Within r²SCAN, monoclinic Ga$_6$S$_7$ (gallium sulfide) (P2$_1$/m) is found to have a theoretical E$_g$ of 0.8 eV. Within r²SCAN, tetragonal RbLiZn$_2$O$_3$ (rubidium lithium zinc oxide) (P4$_2$/mnm) is found to have a theoretical E$_g$ of 2.5 eV.